r²SCAN ΔSCF on r²SCAN+rVV10 geometries run on hydroxylated m-HfO₂(001) slab with 7.6 bridge-bonded OH per nm² of surface, surface Hf atom (bonded to 6 O, and to Cl of the adsorbate; 1.1 Å below the adsorbate-free surface's top heavy atom) beside intact adsorbed AlCl3, coverage 0.95 per nm² (remark: its lab check passed, but had no case like this; at best metastable, as a reacted form is lower; less sure for a transition metal in a compound) finished: EB(Hf 4f7/2) − EB(substrate Hf 4f7/2) = 0.43 eV, initial-state component of the Hf 4f7/2 binding energy shift with respect to the substrate line = 0.28 eV, core-hole screening contribution to the Hf 4f7/2 BE shift relative to the substrate signal = 0.15 eV